Calculated properties

PBEsol+DMFT predicts that Mo$_{3}$S$_{2}$SeTe$_{3}$ in Cm, no. 8 has a largest local d moment surviving at long times in the paramagnet of 0.073 Bohr magnetons and a maximum instantaneous local moment of a d shell of 1.768 Bohr magnetons. HISS gives a sheet of Nb$_{2}$Sn$_{3}$S$_{6}$Se$_{4}$ in Cm, no. 8 (2-layer slab) (remark: doubtful) an E$_{vac}$ − E$_{VBM}$ of 5.92 eV. SevenNet-0 (machine-learned potential) predicts that Mn2ZrWO8 in Cmmm (remark: not the ground state) has a bulk modulus K of 142 GPa. DFT (r2SCAN) predicts that a neutral vacancy on the cobalt sublattice in Ru$_{2}$CoNi in P$\bar{6}$m2, no. 187 (simulation box of 36 atoms) (remark: doubtful) has a DOS within ~0.4 eV of E$_{F}$ of 1.148 states/eV per atom, an electron spin polarization in an energy window around E$_{F}$ of 10.02 %, a M$_{tot}$ per cell of 6.225 Bohr magnetons and a maximum site-projected spin moment of 1.742 Bohr magnetons. DFT (PBEsol) predicts that HfZrAsP in P$\bar{3}$m1, no. 164 has a DOS within ~0.2 eV of E$_{F}$ of 0.244 states/eV per atom, a Voigt–Reuss–Hill shear modulus of 82.03 GPa, a polycrystalline Young's modulus (Hill) of 206.5 GPa, a stiffness matrix element C11 of 210.8 GPa, a stiffness matrix element C12 of 98.22 GPa and a stiffness matrix element C13 of 106.3 GPa. DFT (LDA) gives the (11$\bar{2}$0) AlNbC$_{2}$ surface in R$\bar{3}$m, no. 166 (9.3 Å thin film) (remark: doubtful: it includes the strain energy of another functional's geometry) an E$_{surf}$ of 3.04 J/m^2. r2SCAN+rVV10 predicts that F substituting for O (site 1 of 4) in K2ZnSi2O6 in C2221 (1 in 24) has a calculated width of the largest electronic gap close to E$_{F}$ of 4.334 eV and a calculated energy gap between occupied and unoccupied states of 0.000 eV. HISS+SOC gives the (11$\bar{2}$0) Ca$_{2}$AuO$_{2}$Br surface in R$\bar{3}$m, no. 166 (9.4 Å thin film) a calculated direct gap E$_{g}$,dir of 3.664 eV. r2SCAN+rVV10 predicts that Hg$_{3}$InGa$_{2}$Te$_{3}$I$_{3}$ in P31m, no. 157 (remark: doubtful) has an electron effective mass m* of 0.14 m_0. vdW-DF gives the (1 0 0) LuCuAs$_{2}$ surface in P4/nmm, no. 129 (3.8 Å thin film) (remark: doubtful) a work function Φ of 4.33 eV. DFT (PBEsol) gives Ti$_{2}$WMoC$_{4}$ in R3m, no. 160 a volume of 10.0 Å^3/atom. DFT (PBEsol) gives the (1 1 0) HfTi$_{4}$MoN$_{6}$ surface in C2/m, no. 12 (8.6 Å thin film) a calculated band-gap energy of 0.00 eV. SG4 gives a sheet of W2MoS4Te2 in Cm (2 layers) a direction-averaged hole mass m$_{h}$ (harmonic mean) of 2.357 m_0. rVV10 gives I substituting for S (site 3 of 6) in HfTaSnS6 in P3m1 (1 in 24) a substitution energy of 0.61 eV. BEEF-vdW gives the (010) surface of Hf3TaNb2C6 in C2/m (4.8 Å film) (remark: doubtful: it includes the strain energy of another functional's geometry) an E$_{surf}$ of 3.51 J/m^2. DFT (LDA) gives the (001) surface of TaW2Mo8 in C2/m (17.8 Å film) a work function Φ of 3.90 eV. hybrid DFT (HSE06) predicts that the (0 1 0) ScTi$_{2}$N$_{2}$ surface in Immm, no. 71 (6.2 Å thin film) has a DOS within ~0.2 eV of E$_{F}$ of 0.290 states/eV per atom. r2SCANh predicts that a potassium substitutional on cesium in Cs$_{2}$NpBr$_{6}$ in Fm$\bar{3}$m, no. 225 (on 1 of 8 sublattice sites) (remark: doubtful) has a calculated width of the largest electronic gap close to E$_{F}$ of 2.521 eV and a calculated energy gap between occupied and unoccupied states of 2.521 eV. SCAN+rVV10 predicts that a mercury substitutional on thallium (next to 2 At and 4 Br) in Tl$_{4}$Br$_{3}$At in Cmmm, no. 65 (on 1 of 16 sublattice sites) has a M$_{tot}$ per cell of 1.002 Bohr magnetons and a maximum site-projected spin moment of 0.302 Bohr magnetons. DFT (r2SCAN) gives MoNiAu$_{2}$ in P4mm, no. 99 a length of lattice vector a of 2.765 angstrom and a unit cell dimension c of 7.923 angstrom. hybrid DFT (HSE06) gives La$_{2}$CuZnSi$_{2}$ in P$\bar{6}$m2, no. 187 a DOS within ~0.2 eV of E$_{F}$ of 0.639 states/eV per atom. DFT (PBEsol) predicts that Na2ScO6I in R-3 has a bulk modulus K of 125 GPa. hybrid DFT (HSE06) gives a neutral silicon-on-nickel antisite defect in ScNi$_{2}$Si in P6$_{3}$/mmc, no. 194 (32-site supercell, all Δμ = 0 relative to the elemental phases) (remark: doubtful: it includes the strain energy of another functional's geometry) an E$_{f}$ of 0.22 eV. DFT (PBEsol) predicts that Be$_{2}$Ge$_{2}$PSb$_{2}$As in P1, no. 1 (remark: doubtful: the gap is so narrow that the bands may be crossed or inverted) has a calculated band-gap energy of 0.07 eV.